Simulation summary

We ran DFT-r2SCAN on a Zn atom (bonded to 5 O; 3.60 Å from the defect) at an O vacancy holding one H (charge -1; as H on metal; the missing O was bonded to 3 In and 1 Ga; nearest metals Ga at 1.5 Å, Zn at 1.9 Å, Ga at 2.2 Å, Zn at 3.2 Å and Ga at 3.3 Å) in glassy InGaZnO4 (remark: not checked against measurements; a learned potential made the glass; metals trap two of the electrons, and in HSE06 such forms are almost never as stable as charge +1; without the cell's charged background, about 0.2 eV higher per unit of positive charge; with the core hole its sign may differ) and found that its initial-state ΔBE(Zn 1s) vs. the Zn mean in the defect-free film is 0.10 eV and its initial-state contribution to the Zn 1s binding energy shift, referenced to the same atom with no defect present is 0.03 eV.